We ran linear response in r2SCAN on Sc5AsS4 (Immm) and found that its EPC constant λ is 0.64. We ran linear response in r2SCAN on CaNiGe2 (Cmcm, No. 63) and found that its EPC constant λ is 0.43. When Ag3SiS4 (I-42m, No. 121) is calculated with linear response in r2SCAN, the EPC constant λ is 0.79. We ran linear response in PBEsol on Zr3GaC4 (Pm-3m, No. 221) and found that its EPC constant λ is 0.61. We ran linear response in r2SCAN on InZr4N3 (P63/mmc, No. 194) and found that its EPC constant λ is 0.36. We ran linear response in PBEsol on Nb3MoSe8 (Pm, No. 6) and found that its EPC constant λ is 1.25. When CaCu4P2 (P42/mnm, No. 136) is calculated with linear response in r2SCAN, the EPC constant λ is 0.13. When D019 LaAl3 is calculated with linear response in r2SCAN, the EPC constant λ is 0.28. We ran linear response in r2SCAN on Ti6Si2B (P-62m, No. 189) and found that its EPC constant λ is 0.20. When ScTi3N4 (Cmmm) is calculated with linear response in PBEsol, the EPC constant λ is 0.57. We ran linear response in r2SCAN on Li4BaPd2 (P42/mnm) and found that its EPC constant λ is 0.26. We ran linear response in r2SCAN on ScNiCu (Cmcm, No. 63) and found that its EPC constant λ is 0.33. We ran linear response in r2SCAN on Nb3SiC (Cmcm, No. 63) and found that its EPC constant λ is 0.46. We ran linear response in PBEsol on LaZn2 (Imma, No. 74) and found that its EPC constant λ is 0.799. When C49 TiSi2 is calculated with linear response in r2SCAN, the EPC constant λ is 0.20. When NdPt2B (P6222, No. 180) is calculated with linear response in r2SCAN, the EPC constant λ is 0.23.